Computed values

compound, symmetry, functional, remark, result
AuPtCa2, "Fm-3m, no. 225", DFT (PBEsol), -, elastic constant C44 34.37 GPa; isotropic Poisson ratio (VRH) 0.315; polycrystalline longitudinal sound velocity 3.422 km s⁻¹; isotropic aggregate VS 1.780 km s⁻¹; θD from elastic constants 213.4 K
ZnY2GeO6, "R-3, no. 148", SevenNet-0 (machine-learned potential), -, elastic constant C44 42.36 GPa; isotropic Poisson ratio (VRH) 0.332; polycrystalline longitudinal sound velocity 5.940 km s⁻¹; isotropic aggregate VS 2.977 km s⁻¹; θD from elastic constants 438.0 K
AlGa2PAs2, "P3m1, no. 156", PET-OMat-S (machine-learned potential), -, elastic constant C44 36.13 GPa; isotropic Poisson ratio (VRH) 0.242; empirically estimated Vickers hardness 6.254 GPa; polycrystalline longitudinal sound velocity 5.364 km s⁻¹; isotropic aggregate VS 3.129 km s⁻¹; θD from elastic constants 364.8 K
InAgMg, "F-43m, no. 216", DFT (PBEsol), -, elastic constant C44 18.22 GPa; isotropic Poisson ratio (VRH) 0.368; polycrystalline longitudinal sound velocity 3.668 km s⁻¹; isotropic aggregate VS 1.676 km s⁻¹; θD from elastic constants 199.4 K
ZnIrTi4, "P4/mmm, no. 123", PET-OMat-S (machine-learned potential), -, elastic constant C44 107.0 GPa; isotropic Poisson ratio (VRH) 0.289; polycrystalline longitudinal sound velocity 5.308 km s⁻¹; isotropic aggregate VS 2.890 km s⁻¹; θD from elastic constants 381.4 K
ZnAu2Pt, "P4/mmm, no. 123", MACE-MPA-0 (machine-learned potential), -, elastic constant C44 56.43 GPa; isotropic Poisson ratio (VRH) 0.380; polycrystalline longitudinal sound velocity 3.541 km s⁻¹; isotropic aggregate VS 1.558 km s⁻¹; θD from elastic constants 206.1 K
LiNaRb2S2, "P-4m2, no. 115", SevenNet-l3i5 (machine-learned potential), -, elastic constant C44 10.72 GPa; isotropic Poisson ratio (VRH) 0.280; polycrystalline longitudinal sound velocity 3.768 km s⁻¹; isotropic aggregate VS 2.084 km s⁻¹; θD from elastic constants 231.9 K
LaBiFeAlO6, R3, MACE-MPA-0 (machine-learned potential), not the ground state, elastic constant C44 60.79 GPa; isotropic Poisson ratio (VRH) 0.293; polycrystalline longitudinal sound velocity 5.553 km s⁻¹; isotropic aggregate VS 3.003 km s⁻¹; θD from elastic constants 435.7 K
CoPd2In2, P3m1, DFT (r2SCAN), doubtful, elastic constant C44 31.60 GPa; isotropic Poisson ratio (VRH) 0.427; polycrystalline longitudinal sound velocity 3.761 km s⁻¹; isotropic aggregate VS 1.345 km s⁻¹; θD from elastic constants 173.0 K
LiYO2, "P6_3/mmc, no. 194", MACE-MPA-0 (machine-learned potential), -, elastic constant C44 2.44 GPa; isotropic Poisson ratio (VRH) 0.385
RuV2Ti, "F-43m, no. 216", DFT (PBEsol), -, elastic constant C44 50.18 GPa; isotropic Poisson ratio (VRH) 0.360; polycrystalline longitudinal sound velocity 6.266 km s⁻¹; isotropic aggregate VS 2.927 km s⁻¹; θD from elastic constants 411.8 K
TlIrNbLi, "F-43m, no. 216", DFT (PBEsol), -, elastic constant C44 82.70 GPa; isotropic Poisson ratio (VRH) 0.342; polycrystalline longitudinal sound velocity 4.346 km s⁻¹; isotropic aggregate VS 2.128 km s⁻¹; θD from elastic constants 282.8 K
TiBaAs2, "P6_3/mmc, no. 194", PET-OMat-S (machine-learned potential), -, elastic constant C44 46.82 GPa; isotropic Poisson ratio (VRH) 0.276; polycrystalline longitudinal sound velocity 4.318 km s⁻¹; isotropic aggregate VS 2.402 km s⁻¹; θD from elastic constants 272.0 K
Ga2IrRuLu, "I-4m2, no. 119", PET-OMat-S (machine-learned potential), -, elastic constant C44 5.76 GPa; isotropic Poisson ratio (VRH) 0.418; polycrystalline longitudinal sound velocity 3.763 km s⁻¹; isotropic aggregate VS 1.409 km s⁻¹; θD from elastic constants 182.1 K
SnSrTeO6, "P312, no. 149", PET-OMat-S (machine-learned potential), -, elastic constant C44 36.42 GPa; isotropic Poisson ratio (VRH) 0.287; polycrystalline longitudinal sound velocity 5.284 km s⁻¹; isotropic aggregate VS 2.890 km s⁻¹; θD from elastic constants 387.7 K
Cd3ScLuLa, "I4/mmm, no. 139", MACE-MPA-0 (machine-learned potential), -, elastic constant C44 38.36 GPa; isotropic Poisson ratio (VRH) 0.312; polycrystalline longitudinal sound velocity 3.391 km s⁻¹; isotropic aggregate VS 1.773 km s⁻¹; θD from elastic constants 200.2 K